A Pt atom occupying an Au lattice site (PtAu) (14-fold site) in Ca3Au4Sn [No. 166] (substituted fraction x = 1/16) was studied in DFT (LDA), where its DOS near EF (about ±0.4 eV) equals 0.410 states/eV per atom.

Within HSE06+D3(BJ), TiPt2S2Se4 [No. 164] is found to have a DOS near EF (about ±0.4 eV) of 0.195 states/eV per atom.